Simulation summary

compound & symmetry & system & functional & electron affinity χ [eV] \\
\hline
calcium metaborate(II) & - & (010) surface, outermost layer O, subsurface Ca, from the bulk band edges & HSE & -0.29 \\
tetradymite-type Bi2Te2Se & R-3m & (0001) surface, ending in Te over Bi, from the bulk band edges & HSE & 4.60 \\